Calculated properties

According to HISS, the (001) surface plane of α-silver metavanadate (7.9 Å film) has an ionization energy of 8.17 eV. According to HSE03, the (001) surface plane of monoclinic strontium tellurate (SrTeO₄) (space group C2/c) (6.2 Å film) has an ionization energy of 7.16 eV. At the HSE06+D3(BJ) level, a 2D slab of triclinic SbBO₃ (space group P1̄) (1 layer) shows an ionization energy of 6.64 eV. According to DFT (r2SCAN), the (100) surface plane of monoclinic B₅As₃Sb₂ (space group C2) (7.8 Å film) has an ionization energy of 5.30 eV. At the hybrid DFT (HSE06) level, the (101) surface plane of tetragonal scandium telluride ScTe₄ (space group P4/mcc) (9.7 Å film) shows an ionization energy of 5.40 eV. Measurements on ZnTe (F-43m) find an ionisation energy of 5.79 eV. According to DFT-LDA, the (10-10) surface of ZnTe (space group P63mc) (3.7 Å film) has an ionization energy of 5.65 eV. At the PBEsol+D3 level, the (100) surface of Cd2Hg3Te5 (space group Imm2) (6.9 Å film) shows an ionization energy of 5.02 eV. At the MS-PBEl level, the (112̄0) surface plane of trigonal barium magnesium bismuth hydride BaMgBiH (space group P3m1) (7.2 Å film) shows an ionization energy of 4.11 eV.